| Crystal | Space group | Case | Functional | Remark | Result |
|---|---|---|---|---|---|
| calcium peroxide (CaO₂) | Fm-3m, no. 225 | - | r²SCAN | doubtful: a missing or small moment may come from starting with too little spin, or none | density of states within about 0.2 eV of the Fermi level 2.000 states/eV per atom; mean Fermi velocity 2.139 10⁵ m/s; energy relative to the I4/mmm structure 789.7 meV/atom |
| Sc4Al2O | I4/mmm | - | OFR2 | doubtful: the average over energy may be far from the value at the Fermi level itself, and can even change the other way | density of states within about 0.2 eV of the Fermi level 0.466 states/eV per atom |
| SrRhBr₆ | R-3m, no. 166 | - | BEEF-vdW | - | density of states within about 0.2 eV of the Fermi level 0.920 states/eV per atom; spin polarisation near the Fermi level -72.18 %; largest spin moment on one atom 0.469 μB |
| Cu₅AgP | P4/mmm, no. 123 | sheared by +4.5% between the [110] and [001] axes | r²SCAN | - | density of states within about 0.2 eV of the Fermi level 0.316 states/eV per atom; energy relative to the unstrained cell 2.727 meV/atom; shear stress 1.582 GPa |
| Ni5CuAl4 | P4/mmm | - | GGA-PBEsol | - | density of states within about 0.2 eV of the Fermi level 0.457 states/eV per atom |
| ZrIr₂Co | P4/mmm, no. 123 | -3.6% (100) biaxial strain | HISS+SOC | - | density of states within about 0.2 eV of the Fermi level 0.392 states/eV per atom; mean Fermi velocity 6.227 10⁵ m/s; energy relative to the unstrained cell 36.57 meV/atom; mean in-plane stress, positive in tension -11.73 GPa |
| MgZrCo₂ | Fm-3m, no. 225 | - | r²SCAN | - | density of states within about 0.2 eV of the Fermi level 0.297 states/eV per atom; mean Fermi velocity 3.338 10⁵ m/s |
| FeNiMn₂O₆ | R3, no. 146 | constrained to the FeNiTi₂O₆ lattice | vdW-DF-C09 | - | density of states within about 0.2 eV of the Fermi level 0.612 states/eV per atom; spin polarisation near the Fermi level -99.07 %; largest spin moment on one atom 3.785 μB |
| Zr₃PtNiCuAl₃ | P-6, no. 174 | - | MS2 | - | density of states within about 0.2 eV of the Fermi level 0.526 states/eV per atom |
| RuPt | Pmma, no. 51 | - | BEEF-vdW | - | density of states within about 0.2 eV of the Fermi level 1.716 states/eV per atom; mean Fermi velocity 2.753 10⁵ m/s |
| VHf2SeS5 | Cm | at 2 GPa | TM | - | density of states within about 0.2 eV of the Fermi level 0.398 states/eV per atom; spin polarisation near the Fermi level 90.89 %; largest spin moment on one atom 1.175 μB |
| Mo₄CoRh | F-43m, no. 216 | - | MS-B86bl | - | density of states within about 0.2 eV of the Fermi level 0.715 states/eV per atom; spin polarisation near the Fermi level 5.74 %; largest spin moment on one atom 1.851 μB |
| Co3Pt2Pd2Ni | P-4m2 | - | r²SCAN | - | density of states within about 0.2 eV of the Fermi level 0.895 states/eV per atom; spin polarisation near the Fermi level -67.57 %; largest spin moment on one atom 2.191 μB |
| HfAu₄Ag | C2/m, no. 12 | - | LDA | - | density of states within about 0.2 eV of the Fermi level 0.430 states/eV per atom |
| ReSTe | P6₃mc, no. 186 | - | r2SCAN+rVV10 | - | density of states within about 0.2 eV of the Fermi level 0.773 states/eV per atom |
| In₂NP | R3m, no. 160 | - | vdW-DF-cx | - | density of states within about 0.2 eV of the Fermi level 0.130 states/eV per atom |
| PrScSb | I4/mmm, no. 139 | - | r2SCAN+SOC | - | density of states within about 0.2 eV of the Fermi level 1.177 states/eV per atom; largest spin moment on one atom 2.308 μB; largest orbital moment on one atom, in size 0.473 μB |
| Rh₆IrPt | P4/mmm, no. 123 | - | r²SCAN | - | density of states within about 0.2 eV of the Fermi level 1.230 states/eV per atom |
| V2Al5Fe | Cmmm | at 10 GPa | MS-PBEl | - | density of states within about 0.2 eV of the Fermi level 0.361 states/eV per atom; spin polarisation near the Fermi level -46.28 %; largest spin moment on one atom 2.635 μB |
| VNi₂Al | P4/mmm, no. 123 | -2% (001) biaxial strain | GGA-PBEsol | - | density of states within about 0.2 eV of the Fermi level 0.917 states/eV per atom; mean Fermi velocity 3.114 10⁵ m/s; energy relative to the unstrained cell 4.631 meV/atom; mean in-plane stress, positive in tension -3.739 GPa |
| NbMo7 | P4/mmm | at 20 GPa | revTPSS | - | density of states within about 0.2 eV of the Fermi level 0.514 states/eV per atom |
| ZrPoTe | P63mc | - | TM | - | density of states within about 0.2 eV of the Fermi level 0.354 states/eV per atom |
| Bi₃Se₄ | R-3m, no. 166 | under 2 GPa | MS-B86bl | - | density of states within about 0.2 eV of the Fermi level 0.387 states/eV per atom |
| MnFe₃Pt₃Ni | Pmm2, no. 25 | - | GGA-PBEsol | - | density of states within about 0.2 eV of the Fermi level 0.803 states/eV per atom; spin polarisation near the Fermi level -24.24 %; largest spin moment on one atom 3.323 μB |
| Ti₃Mo₅ | P4/mmm, no. 123 | - | r²SCAN | - | density of states within about 0.2 eV of the Fermi level 1.061 states/eV per atom; shear modulus (Hill average) 56.00 GPa; Young's modulus (Hill average) 153.3 GPa; elastic constant C11 344.3 GPa; elastic constant C12 117.4 GPa; elastic constant C13 132.8 GPa |
| HfMnAuRh | F-43m | on the lattice of HfMnIrRh | LDA | - | density of states within about 0.2 eV of the Fermi level 0.778 states/eV per atom; mean Fermi velocity 4.914 10⁵ m/s; spin polarisation near the Fermi level -22.77 %; largest spin moment on one atom 3.602 μB |
| LuPb | I4₁/amd, no. 141 | constrained to the UPb lattice | r²SCAN | - | density of states within about 0.2 eV of the Fermi level 0.336 states/eV per atom; mean Fermi velocity 5.556 10⁵ m/s |
| Ag₃CuIn₂ | Amm2, no. 38 | - | r²SCAN | - | density of states within about 0.2 eV of the Fermi level 0.251 states/eV per atom |
| Y8Ni | P-62m | - | LDA | - | density of states within about 0.2 eV of the Fermi level 1.279 states/eV per atom |
| In₃Se | Imm2, no. 44 | - | vdW-DF3-opt2 | - | density of states within about 0.2 eV of the Fermi level 0.329 states/eV per atom; mean Fermi velocity 8.715 10⁵ m/s |
| BaAg₂Si | P6₃/mmc, no. 194 | - | vdW-DF3-opt2 | - | density of states within about 0.2 eV of the Fermi level 0.434 states/eV per atom |
| Y₃ScAl₄ | Im-3m, no. 229 | - | LDA | - | density of states within about 0.2 eV of the Fermi level 0.401 states/eV per atom |